H_i defect in amorphous Ga-Zn oxide, cation ratio Ga:Zn = 1:2, 156-atom supercell, sample 7 by HSE06 (relaxed in HSE06) (remark: a learned potential made the glass; not checked against measurements; the RPA puts such levels lower in energy) -> (+1/-1) transition level below the conduction band minimum (most stable site for each charge state, hydride only for charge -1) -0.47 eV, defect level +1/-1 below E$_{C}$ (positive = below the CBM), with each charge state at its minimum-energy site -0.46 eV
underdense amorphous InGaZnO$_{4}$ of density 5.24 g/cm³, In atom (with a share of the trapped electrons; neighbours O at 2.12, 2.29 and 2.41 Å; nearest metal Ga at 3.07 Å; 4.04 Å from the defect) at interstitial H (charge -1; as a hydroxyl; nearest metals Ga at 2.4 Å, Zn at 2.5 Å, Ga at 3.1 Å, Ga at 3.6 Å and Zn at 3.6 Å) by DFT (r2SCAN) (remark: not checked against measurements; a learned potential made the glass; it may ionize in a larger cell; metals trap two of the electrons, and in HSE06 such forms are almost never as stable as charge +1; includes a lasting rearrangement of the glass; without the cell's charged background, about 0.2 eV higher per unit of positive charge; with the core hole its sign may differ) -> In 1s binding energy shift without final-state effects, relative to the In average in the defect-free film 0.04 eV, initial-state In 1s core-level binding energy shift relative to the same atom in the defect-free structure 0.08 eV
hydroxylated anatase TiO$_{2}$(001), OH_t density = 4.7 nm⁻² (t = terminal), reaction O-H* + SiCl4 → O-SiCl3* + HCl (first ligand exchange), slab model with a 1.28 nm² lateral cell by rev-vdW-DF2//r2SCAN+rVV10 (remark: not checked against measurements; a more strongly bound state lies off this path) -> adsorption energy prior to reaction, negative for binding -0.39 eV
sinoite (Si$_{2}$N$_{2}$O), missing O atom (v$_{\mathrm{O}}$), M$_{tot}$ = 1 μ_B at q = +1, M$_{tot}$ = 0 μ_B at q = 0 by DFT (r2SCAN) (remark: one charge is never the lowest (negative U); such values missed their lab check) -> effective vibrational quantum ħΩ at charge +1 along the generalized coordinate Q between charge states +1 and 0 32 meV, Franck–Condon energy E$_{FC}$ in final charge state 0, from the ground-state geometry of initial charge state +1 1.75 eV, Huang–Rhys factor S for relaxation in charge state 0 from the geometry of charge state +1 34, effective vibrational quantum ħΩ at charge 0 along the generalized coordinate Q between charge states +1 and 0 47 meV, emission bandwidth at 0 K for electron capture by a center of charge +1 0.70 eV
Au in Fm-3m, Ni on Au's site at the coherent twin boundary on (111) by PBEsol on r2SCAN geometries (remark: not checked against measurements) -> segregation energy at the site closest to the fault plane (negative = bound) 0.051 eV, minimum segregation energy among sites near the fault, negative if attractive 0.030 eV
H-covered Si(001)-2×1 with rebonded SB steps, reaction H* + H* → H2(g) (recombinative desorption) at the two atoms of the upper terrace's last dimer (Ge-H and Ge-H), 4.73 nm² cell by HSE06-D3(BJ)//r2SCAN+rVV10 with a ωB97M-V cluster correction (remark: not checked against measurements) -> reaction energy to the separated products 1.61 eV, E$_{rxn}$, adsorbed final state, no desorption 1.53 eV, desorption energy of the gaseous product 0.08 eV
reaction 3 Rh(C2H4)2Cp(g) + 4 SiH4(g) → Rh3Si4(s) + 3 CpH(g) + 6 C2H4(g) + 13/2 H2(g) by ωB97M-V with measured sublimation enthalpies and rev-vdW-DF2's formation energy of the solid (remark: this method missed its lab check) -> Δ$_{r}$H(298 K) -6.28 eV
ordinary oxygen site in the vicinity of the interface of amorphous Al$_{2}$O$_{3}$ on amorphous InGa$_{3}$Zn$_{2}$O$_{8}$, 6.5 Å into the amorphous InGa3Zn2O8 from interface 2, total charge +1, reaction: O-H → H on another O, sought towards the channel's middle by r2SCAN + harmonic transition-state theory (remark: one path at one site in one model; only H's modes are counted; no tunnelling; not checked against measurements) -> ratio of reverse rate constants for H and D, k$_{r}$(H)/k$_{r}$(D), at 125 °C 3.7, ratio of reverse rate constants for H and D, k$_{r}$(H)/k$_{r}$(D), at 400 °C 2.4
sublimation Al2(dmae)2Cl4(s) → Al2(dmae)2Cl4(g), molecular crystal, space group P21/c, Z = 2 in the primitive cell, hypothetical structure based on the Ga analogue by rev-vdW-DF2 (remark: this method missed its lab check on differences between like compounds; this functional's sublimation energies depend on the pseudopotentials) -> static energy of sublimation ΔE$_{sub}$, phonons and molecular vibrations excluded 151.0 kJ/mol, ΔH$_{sub}$(298 K) 146.2 kJ/mol, intermolecular cohesive energy (molecules fixed in their crystal conformation) 158.2 kJ/mol, ΔE$_{intra}$ (crystal conformation → relaxed gas-phase conformation) -7.1 kJ/mol
Li single atom on defective free-standing 1H-WSe$_{2}$ monolayer with a seven-atom vacancy (1 W + its 6 Se neighbours) by HSE06+rVV10 on r2SCAN+rVV10 geometries (remark: not checked against measurements; the empty opening is metastable; leaving the opening costs more) -> energy barrier for passing through the monolayer from the landing site 0.09 eV
Al$_{7}$BN$_{8}$ in Cm, substitutional Zr impurity at the Al site (Zr$_{\mathrm{Al}}$), ordered alloy, Wyckoff position 4b, coordinated by 4 N at an average distance of 1.90 Å by r2SCAN with HSE06 band edges (remark: such peaks were too low in GaN; this method missed its lab check on levels) -> photoluminescence peak energy for radiative recombination of a valence-band hole with the defect in charge state 0 2.83 eV
reaction NiCp(NO)* → Ni(cyclo[CCHCHCHCH])(NO)* + H* on Ni-terminated δ-Ni2Si(100) (axes b < a < c) by optB88-vdW//rev-vdW-DF2 (remark: this method puts whole depositions too far uphill) -> ΔE$_{rxn}$ (species adsorbed separately) 0.91 eV